We ran r2SCAN+rVV10 with HSE06 band edges on Ag(111) on top of Ba<sub>2</sub>HfS<sub>4</sub>(001) (remark: this method failed a lab check: a barrier's change between two metals on one substrate) and found that its n-SBH is -0.273 eV and its p-SBH is 1.90 eV.
We ran r²SCAN on Co<sub>4</sub>Al<sub>5</sub>Si (space group C2/m) and found that its density is 5.11 g/cm^3, its decomposition energy (negative if stable) is 99 meV atom⁻¹, its E<sub>coh</sub> is 4.53 eV/atom and its total DOS at the Fermi energy is 0.54 per eV per atom.